First-principles data

According to DFT-r2SCAN, an In atom (bonded to 5 O; 3.76 Å from the defect) at an O vacancy holding two H (charge 0; as two H on metals; the missing O was bonded to 4 In; nearest metals In at 2.1 Å, In at 2.3 Å, In at 2.3 Å, In at 2.5 Å and Zn at 3.5 Å) in amorphous InGaZnO4 of low density (5.53 g/cm³) (remark: such values missed their lab check, which had only other elements; a learned potential made the glass; the structure isn't a minimum in HSE06) has a quadrupole coupling constant C_Q of ¹¹⁵In of 161 MHz and a quadrupolar asymmetry of 0.27.